First-principles data

Calculations on the sublimation Al2(C6H11O)2Cl4(s) → Al2(C6H11O)2Cl4(g) (C6H11O has SMILES [O-]C1CCCCC1) (molecular solid crystallizing in P-1, primitive cell containing 1 formula unit) with r2SCAN-D4//rev-vdW-DF2 (remark: the same calculation in rev-vdW-DF2 missed its lab check on differences between like compounds) yield an electronic sublimation energy (no vibrational corrections) of 125.3 kJ mol⁻¹, an enthalpy change on sublimation at 298 K of 121.7 kJ mol⁻¹ and a D4 dispersion contribution to the static sublimation energy of 81.3 kJ mol⁻¹. With ωB97M(2)//PBE0-D3(BJ), we obtain for the gas-phase reaction GeH3 → GeH2 + H a bond strength as the dissociation enthalpy at T = 298 K of 242.8 kJ mol⁻¹. Calculations on the fcc Cu(111) / C40 TaSi2(0001) junction (listed from the bottom up, matched at 13:4 surface cells, strained by up to 2.4%, each crystal's close-packed rows turned from the last one's by 14°) with LAK + Landauer transport (remark: the same calculation in r2SCAN missed its lab check on sharp joins of pure metals; an idealized interface) yield a specific resistance (resistance × area) of 3.18 fΩ m², a mean electron reflection probability for incidence from the lower Cu of 81.9 %, a mean R for electrons entering the interface from the upper TaSi2 of 45.8 % and a Landauer conductance divided by cross-sectional area of 0.2010 ×10¹⁵ S/m². Calculations on Re lattice-matched in-plane to an Ir(110) substrate with rev-vdW-DF2 (remark: the same calculation in r2SCAN+rVV10 missed its lab check on wetting) yield a layer 1 addition energy per atom, relative to the equilibrium bulk metal (negative: wets) of 0.07 eV, a film growth energy per atom for monolayer 2, referenced to the relaxed bulk metal of 0.13 eV, a film growth energy per atom for monolayer 3, referenced to the relaxed bulk metal of -0.14 eV, a first-monolayer wetting energy per unit area relative to the bulk metal (negative = wetting) of 0.11 J/m^2, a mean adatom binding energy in the first ML, gas-phase atom reference (positive = bound) of 8.01 eV and a burial energy per atom of the first monolayer, below the substrate's top layer of -0.58 eV. With r2SCAN, we obtain for a substitutional Zr impurity at the Si site neighboring a H interstitial (Zr(Si)–H(i)) in α-quartz SiO2 (P3221, trigonal) (charge -1, C1 symmetry, atom: the defect's H, with 1 Si, 1 Zr and 1 O as neighbours) a highest local vibrational mode (LVM) frequency with only this atom allowed to move of 1604 1/cm, a second-highest vibrational wavenumber from the single-atom partial Hessian (all other atoms frozen) of 1354 1/cm and a lowest principal Einstein frequency of the atom with the rest of the lattice held fixed of 993 1/cm. Calculations on Sn-substitutional In in freestanding ML 1T-SnS2 with dielectric-dependent range-separated hybrid r2SCAN yield a favoured charge state q for EF in the middle of the gap of -1 e, an upper limit of the stable charge-state range of 1 e and a minimum stable defect charge q_min of -1 e. With PBEsol, we obtain for (0001) cleavage through a layer of substitutional Pd on Co sites in Co (P63/mmc, hexagonal) (Pd coverage 4.78 atoms nm⁻² or 1 per 4 primitive 1×1 cells, no net cell charge, cleavage through a 1.98 Å interlayer gap, Pd on the relaxed free surface after separation) a work function Φ (of the face with Pd) of 5.16 eV. With r2SCAN+rVV10, we obtain for an inhibitor layer of trimethoxy(propyl)silane (bound by Si(nPr)(OMe)3 → SiC6H15O3* + ½ H2) on clean platinum (111) surface (in-plane cell area 1.67 nm²) (remark: this method missed its lab check on layers' densities and losses) a differential reaction energy per molecule between coverages of 0 and 0.6 nm⁻² of -1.28 eV, a differential reaction energy per molecule between coverages of 0.6 and 1.2 nm⁻² of -1.06 eV, a differential reaction energy per molecule between coverages of 1.2 and 1.8 nm⁻² of -0.97 eV and a differential reaction energy per molecule between coverages of 1.8 and 2.4 nm⁻² of 0.34 eV. Calculations on Ru (Fm-3m, cubic) (tensile axis ∥ [100], all other σij = 0) with PBEsol (remark: past the first instability in r2SCAN) yield a true stress σ at a tensile strain of 7.5% of 25.4 GPa, a true stress σ at a tensile strain of 10% of 32.6 GPa, a true stress σ at a tensile strain of 12.5% of 39.0 GPa, a true stress σ at a tensile strain of 15% of 44.3 GPa, a true stress σ at a tensile strain of 17.5% of 48.2 GPa and a true stress σ at a tensile strain of 20% of 50.6 GPa. With rev-vdW-DF2, we obtain for CH2OH* decomposition to CH2* + OH* on an Si-terminated PtSi(011) slab with axes labelled so that b < a < c a breaking C-O bond distance at the TS of 1.86 Å, a magnitude of the TS imaginary frequency with the slab atoms held fixed of 452 1/cm, a net atomic Bader charges summed over the adsorbate in the transition state of -0.97 e and a ZPE correction to the forward barrier of -0.07 eV. With LAK on r2SCAN geometries, we obtain for an O atom (bonded to 4 In; 3.44 Å from the defect) at interstitial H (charge -1; as a hydroxyl; nearest metals Zn at 2.5 Å, In at 2.6 Å, In at 2.7 Å, In at 3.4 Å and In at 3.6 Å) in amorphous In-Ga-Zn oxide (In:Ga:Zn = 10:1:1) (remark: such values missed their lab check; a learned potential made the glass; it may ionize in a larger cell; metals trap two of the electrons, and in HSE06 such forms are almost never as stable as charge +1; includes a lasting rearrangement of the glass) an oxygen-17 quadrupolar coupling C_Q of -1.18 MHz. Calculations on the aqueous equilibrium [Hf(OH)2(H2O)6]²⁺ + NH2OH ⇌ [Hf(NH2O)(OH)(H2O)5]²⁺ + 2 H2O (ligand, in any protonation state: hydroxylamine) with PBE0-D3(BJ)/SMD//B3LYP-D4 with no outer waters (remark: not checked against measurements, and ωB97M-V/SMD's mean absolute error on binding constants is 8.1 log units) yield a log_10 K (25 °C) of 7.9.